rVV10 gives Ag3CuTl4S4 (I-42m) (remark: doubtful: the cell and its end members may not have kept one structure) a mixing enthalpy with respect to P4/nmm TlCuS and P4/nmm TlAgS of 14.78 meV atom⁻¹.